First-principles data

## Au(111) surface, 12.0 Å thick
EAM (force field) results
surface energy: 1.20 J/m²
experiment: Au (Fm-3m): mean surface energy 1.41 J/m² (near melting point)